Computed values

Within r²SCAN with semicore states, an In atom (bonded to 5 O at 2.06 to 2.33 Å) in underdense amorphous InGaZnO4 of density 5.24 g/cm³ (melt-quench model no. 5, without defects) (remark: such values missed their lab check, which had only other elements; a learned potential made the glass; the sign means little, as η is near 1) is found to have a quadrupole coupling constant C_Q of ¹¹⁵In of 268 MHz.